First-principles data

compound  system  method  remark  lower limit of log_10[R_uptake(W(110))/R_uptake(Si3N4)] at 550 °C  upper end of the range of log10(rate on W(110) / rate on Si3N4) for uptake at 550 °C
bare W(110) versus amorphous Si3N4 with 4.3 NH2 and 4.3 NH per nm²  initial uptake of MoCl5 after the inhibitor bis(dimethylamino)dimethylsilane (100 Pa; a full layer wherever it stays), precursor at 10 Pa  transition-state theory on rev-vdW-DF2//r2SCAN+rVV10 (no better than guessing on published processes)  this method missed its lab check on sticking probabilities; first steps on ideal surfaces, not a film's selectivity; one patch of a glass that a learned potential made; the limits are for a further step that takes 1 s or no time; the slab has a lower form; this approach missed its lab check on selectivity; uptake on Si3N4 may be too high; uptake on W(110) may be too high  0.4  1.4